Au₃Zn (P-6m2), Ga_Zn, sublattice concentration 1/9 / r²SCAN+D4+SOC (remark: doubtful: it includes the strain energy of another functional's geometry) / substitution energy E_sub: 0.0 eV
CuAl₂O₄ (copper aluminate) (I4₁/amd), Mg_Cu, sublattice concentration 1/4 / PBEsol / substitution energy E_sub: -5.1 eV
MgCu₂SiSSe₃ (Cm), Cl_S, sublattice concentration 1/4 / r2SCAN / substitution energy E_sub: 1.1 eV
ZnTe (zinc telluride), Mo_Zn, sublattice concentration 1/16 / MACE-MPA-0 (machine-learned potential) / substitution energy E_sub: 3.1 eV
Fe₆BGe₂ (P-62m), Sb_Ge, sublattice concentration 1/6 / N12 (remark: doubtful: it includes the strain energy of another functional's geometry) / substitution energy E_sub: 1.1 eV
PtAg2Cu3 (Pmmm), Zn substituting for Ag, 1 in 12 / r2SCAN / substitution energy E_sub: -1.0 eV
Ga₂Al₄P₅As (Cm), Pb_Al (site 3 of 4), sublattice concentration 1/12 / r2SCAN / substitution energy E_sub: 2.8 eV
Ni₂AuSn₄ (R-3m), Ag_Ni, sublattice concentration 1/8 / SevenNet-0 (machine-learned potential) / substitution energy E_sub: 0.8 eV
Sr2Pd4PSb3 (P-4m2), Bi substituting for Sb (4-fold site), 1 in 12 / r²SCAN+SOC (remark: doubtful: it includes the strain energy of another functional's geometry) / substitution energy E_sub: 0.7 eV
Al₂SSe₂ (I4₁md), Cl_S, sublattice concentration 1/6 / PBEsol / substitution energy E_sub: 1.1 eV
CuCrO2 (Cmcm), Cd substituting for Cu, 1 in 8 / r2SCAN (remark: doubtful: it includes the strain energy of another functional's geometry) / substitution energy E_sub: 1.2 eV
Tl₆SI₄ (P4/mnc), Cd_Tl (site 1 of 2), sublattice concentration 1/24 / LDA (remark: doubtful: it includes the strain energy of another functional's geometry) / substitution energy E_sub: 1.3 eV
Ag2HgSiS2Se2 (C2), Te substituting for Se, 1 in 8 / r2SCAN / substitution energy E_sub: 0.5 eV
cinnabar (mercury sulfide), Si_Hg, sublattice concentration 1/12 / PET-OMat-S (machine-learned potential) (remark: doubtful: it includes the strain energy of another functional's geometry) / substitution energy E_sub: 1.0 eV
L12 Fe3Ga (Pm-3m), Co substituting for Ga, 1 in 8 / PBEsol / substitution energy E_sub: 1.4 eV
delafossite ScCuO₂ (R-3m), Sr_Sc, sublattice concentration 1/7 / r²SCAN+D3(BJ) / substitution energy E_sub: 3.7 eV